Within DFT-HSE06, the (010) surface of Fe9Ge (C2/m) (4.0 Å film) is found to have a workfunction of 4.46 eV.
A two-dimensional (2D) nanosheet of MnSeF (P3m1) (2L) was studied in DFT-HSE06 (remark: doubtful), where its workfunction equals 6.04 eV.
The (010) surface of Y7Pd2S2 (Imm2) (14.9 Å film) was studied in DFT-PBEsol, where its workfunction equals 3.74 eV.
Within HISS, the (010) surface of AgBi2Se3Cl (P21/m) (4.1 Å film) is found to have a calculated electronic band gap of 2.43 eV.
Ca on the Pt site (Ca_Pt) in 1T-PtS2 (1 out of 9) was studied in rev-vdW-DF2 (remark: doubtful), where its substitution energy E_sub equals -0.98 eV.
Within r2SCAN-L, mitrofanovite Pt3Te4 (R-3m) is found to have a N(E) within ~0.4 eV of E_F of 0.354 states/eV per atom.
Within DFT-PBEsol, Ga on the Pb site (Ga_Pb) (site 2 of 2) in actinium iron lead oxide AcFePb2O6 (R3) (1 out of 6) (remark: doubtful: the moment doesn't fit the electron count, so bands are partly filled on this k-mesh) is found to have a net spin magnetisation per cell of 14.12 μB and a highest spin magnetic moment among all atomic sites of 3.797 μB.
Within DFT-HSE06, the (110) surface of Sc2SiSe (Cmcm) (7.6 Å film) is found to have a calculated electronic band gap of 0.00 eV.
Within TASK, PdSiS3 (C2/m) is found to have a threshold energy for strong absorption (10 per micrometer) of 2.291 eV, an optical reflectance for 589 nm light of 26.92 %, a refractive index at a wavelength of 589 nm of 3.147, an absorption index k at 589 nm of 0.172, a refractive index at a wavelength of 193 nm of 2.221 and an absorption index k at 193 nm of 0.901.
Within SCAN, Ti3Nb3Rh4Cu4Al2 (Fmm2) (remark: doubtful: it includes the strain energy of another functional's geometry) is found to have a formation energy per atom of -0.38 eV/atom.
Within HSE06+D3, a two-dimensional (2D) nanosheet of ZrSe2I2 (C2/m) (2L) is found to have a calculated minimum direct band gap of 2.112 eV.
Within DFT (LDA), the (1 0 1) facet of intermetallic RhPt (P4/nmm) (10.2-Å-thick slab) (remark: doubtful) is found to have a N(E) within ~0.2 eV of E_F of 1.759 states/eV per atom.
A neutral Al-on-Zr antisite (Al_Zr) (site 2 of 5) in intermetallic ScZr12Al3 (P4/mmm) (supercell of 32 atoms) was studied in DFT-r2SCAN, where its average outward breathing displacement of the defect's nearest neighbours equals -0.071 Å and its largest displacement magnitude among host-lattice atoms equals 0.221 Å.
Within r2SCAN+rVV10, the (10-11) facet of intermetallic PtNi2Sn4 (R-3m) (10.7-Å-thick slab) (remark: doubtful: it includes the strain energy of another functional's geometry) is found to have a γ_surf of 1.21 J m⁻².
A neutral Y-on-Cu antisite (Y_Cu) in intermetallic YScCu (I4mm) (supercell of 27 atoms) was studied in DFT-r2SCAN (remark: doubtful: the result may have an error that comes from the set-up or the analysis), where its average outward breathing displacement of the defect's nearest neighbours equals 0.082 Å.
Within DFT-r2SCAN, I on the S site (I_S) in stannite Cu2CdSnS4 (1 out of 16) is found to have a calculated HOMO-LUMO gap of 0.000 eV.